Ba2PdS (Imma) by PBEsol (remark: doubtful: the gap is so narrow that the bands may be crossed or inverted) => calculated bandgap energy 0.14 eV
CaY2O4 (Fd-3m) by r2SCAN => formation energy per atom -3.64 eV/atom
La$_4$GeAsSe$_2$ (Cmmm) by vdW-DF-cx (remark: doubtful: it includes the strain energy of another functional's geometry) => ΔE vs. P2/m order 4.512 meV atom⁻¹
PdIn (Pm-3m), +1.5% biaxial strain in the (111) plane by HSE06 (remark: doubtful) => elastic strain energy 3.383 meV atom⁻¹
BeMn$_3$Te$_4$ (P$\bar{4}$m2), under uniaxial strain of +0.75% in the [110] direction by r2SCAN => ⟨ε$_⊥$⟩ -0.288 %
Na$_2$Au$_2$SeS$_5$ (C2) by r2SCAN => formation energy per atom -0.44 eV/atom
RaSrSTe (R3m), in the unit cell of BaSrSTe by HSE06 => electron band mass 0.39 m_e
Li$_2$SnI$_4$ (P1), P1 configuration, 62% heteroatomic pairs by PET-OMAD-S+D3(BJ) (machine-learned potential) => formation energy per atom -1.20 eV/atom